Calculated properties

Within r²SCAN, the (001) surface of CaGaAl2 (Pnma) (11.3 Å film) is found to have a surface energy of 0.94 J/m².
Within r²SCAN, the (010) Ca2Zn3Al surface (Cm, #8) (4.5 Å slab) is found to have a surface energy of 0.99 J/m².
the (100) Ga5PSb4 surface (Imm2, #44) (8.5 Å slab) was studied in LDA (remark: doubtful: it includes the strain energy of another functional's geometry), where its surface energy equals 0.67 J/m².
The (100) surface of Ir3Cu4Al3 (P2/m) (22.5 Å film) was studied in r²SCAN (remark: doubtful: the cells may differ in a second way, such as a distortion that only some of them made, so their differences needn't come from the stated change), where its surface energy equals 1.94 J/m².
The (010) surface of MgCdHgS3 (Imm2) (8.2 Å film) was studied in r²SCAN, where its surface energy equals 0.44 J/m².
The (11-20) surface of SrMg2P2 (P-3m1) (6.4 Å film) was studied in PBEsol, where its surface energy equals 0.99 J/m².
Within mBEEF, the (110) La2AgCu surface (P4/mmm, #123) (13.1 Å slab) (remark: doubtful: it includes the strain energy of another functional's geometry) is found to have a surface energy of 0.75 J/m².
Within PET-OMat-S (machine-learned potential), the (100) Cs2NbCl4I2 surface (I4/mmm, #139) (11.6 Å slab) is found to have a surface energy of 0.05 J/m².
Within HSE06, the (10-10) surface of Nb4W3Mo2 (P-3m1) (3.9 Å film) (remark: doubtful: it includes the strain energy of another functional's geometry) is found to have a surface energy of 3.23 J/m².
Within HSE06, the (11-20) Mg2SeTe surface (R3m, #160) (15.3 Å slab) is found to have a surface energy of 0.36 J/m².
the (010) CoCu3 surface (C2/m, #12) (4.9 Å slab) was studied in PBEsol, where its surface energy equals 2.15 J/m².
the (100) LaRhAsO surface (P4/nmm, #129) (8.2 Å slab) was studied in LDA (remark: doubtful: it includes the strain energy of another functional's geometry), where its surface energy equals 1.19 J/m².